Simulation summary

compound	symmetry	case	method	remark	result	measured
delafossite-type CuTaN2	-	-	RPBE+U	-	hole eff. mass (directional harmonic avg.) 0.327 m₀	-
PbTiO2S	P4/mmm, tetragonal	-	r²SCAN	-	hole eff. mass (directional harmonic avg.) 0.151 m₀	-
Mg2ZnO3	P-3m1, trigonal	+1% biaxial strain in the (0001) plane	GGA-PBEsol	-	hole eff. mass (directional harmonic avg.) 1.080 m₀; E_strain 1.971 meV atom⁻¹; ⟨σ_∥⟩ (tension positive) 3.575 GPa	-
KSn4P3O12	R3c, rhombohedral	+2.4% biaxial strain in the (0001) plane, other dimensions held	revTPSS	doubtful: the cells may differ in a second way, such as a distortion that only some of them made, so their differences needn't come from the stated change	hole eff. mass (directional harmonic avg.) 2.310 m₀	-
ScGaN2	P3m1, trigonal	+4.5% biaxial strain in the (11-20) plane, other dimensions held	DFT-LDA	doubtful	hole eff. mass (directional harmonic avg.) 0.982 m₀	-
In4P3As	Cm, monoclinic	+1% biaxial strain in the (001) plane	rSCAN	-	hole eff. mass (directional harmonic avg.) 0.149 m₀; E_strain 1.768 meV atom⁻¹; ⟨σ_∥⟩ (tension positive) 1.074 GPa	-
Mg5ZnO6	C2/m, monoclinic	+1.5% shear strain between [001] and [010]	GGA-PBEsol	-	hole eff. mass (directional harmonic avg.) 1.682 m₀; E_strain 0.569 meV atom⁻¹; shear stress 1.296 GPa	-
ZrSSe	-	atomically thin sheet, +1% biaxial strain in its plane	GGA-PBEsol	-	hole eff. mass (directional harmonic avg.) 0.197 m₀; E_strain 1.989 meV atom⁻¹; average in-plane stress (tensile positive) 0.841 N/m	-
Mo2S3Se	P3m1	-1.5% biaxial strain in the (0001) plane	LAK	-	hole eff. mass (directional harmonic avg.) 0.822 m₀	-
lithium formate monohydrate (LiCH3O3)	-	-1% biaxial strain in the (001) plane	PBE+D3(BJ)	doubtful	hole eff. mass (directional harmonic avg.) 5.139 m₀	-
Sc3InN4	P21/m	-1.5% uniaxial strain along [100]	SCAN	-	hole eff. mass (directional harmonic avg.) 0.538 m₀	-
Pb2SnS4	Ama2, orthorhombic	-	GLLB-SC	doubtful	hole eff. mass (directional harmonic avg.) 0.785 m₀	-
Cd3ZnTe4	Cm, monoclinic	-	DFT-LDA	-	hole eff. mass (directional harmonic avg.) 0.175 m₀	-
GaAlN2	P3m1	-3.6% biaxial strain in the (0001) plane, other dimensions held	GGA-PBE	-	hole eff. mass (directional harmonic avg.) 0.715 m₀; E_strain 46.44 meV atom⁻¹; ⟨σ_∥⟩ (tension positive) -19.72 GPa	-
SnGe2N4	Imma	-1% biaxial strain in the (001) plane	GGA-PBE	-	hole eff. mass (directional harmonic avg.) 0.722 m₀	-
Al3PAs2	P3m1, trigonal	+1.5% shear strain between [11-20] and [0001]	DFT-LDA	-	hole eff. mass (directional harmonic avg.) 0.278 m₀; E_strain 0.572 meV atom⁻¹; shear stress 0.570 GPa	-
TiO2	P6222	-	GFN1-xTB (tight binding)	doubtful	hole eff. mass (directional harmonic avg.) 2.647 m₀	TiO2 (anatase, I41/amd): hole mass 0.8 m_e
CdBe3F8	C2/m, monoclinic	-	GGA-PBEsol	-	hole eff. mass (directional harmonic avg.) 3.026 m₀	-
PbGe2SiO8	C2, monoclinic	-	GGA-PBE	doubtful	hole eff. mass (directional harmonic avg.) 4.417 m₀	-
LaTaO4	P-4m2, tetragonal	-	GGA-PBEsol	-	hole eff. mass (directional harmonic avg.) 4.553 m₀	-
LaScSi2O7	C2, monoclinic	+2.4% biaxial strain in the (010) plane	SCAN	-	hole eff. mass (directional harmonic avg.) 2.352 m₀; E_strain 11.21 meV atom⁻¹; ⟨σ_∥⟩ (tension positive) 6.072 GPa	-
CdHgZnTe3	P3m1, trigonal	-	r²SCAN	-	hole eff. mass (directional harmonic avg.) 0.121 m₀; shear modulus (VRH average) 16.23 GPa; VRH-averaged elastic modulus E 43.21 GPa; second-order elastic constant C11 67.07 GPa; second-order elastic constant C12 31.05 GPa	-
Al2Ga6Te3Se3S2	Pm, monoclinic	at 6 GPa	r²SCAN+D3(BJ)	-	hole eff. mass (directional harmonic avg.) 0.300 m₀	-
PbSi5C6	P3m1, trigonal	-	GGA-PBE	doubtful: the gap is so narrow that the bands may be inverted	hole eff. mass (directional harmonic avg.) 0.633 m₀	-